compound & system & theory & remark & piezoelectric modulus e$_{31}$ [C/m2] & piezoelectric modulus e$_{32}$ [C/m2] & piezoelectric modulus e$_{15}$ [C/m2] & piezoelectric modulus e$_{24}$ [C/m2] \\
\hline
polar orthorhombic (Pca21) ZrO2 with Si on 6.25% of the cation sites & (001) film at -3% biaxial strain, one quasi-random Zr30Si2O64 cell, single domain, axis 1 the long one and 3 along the polarization as counted from fluorite & LDA & not checked against measurements & -0.33 & -1.87 & 0.11 & 0.93 \\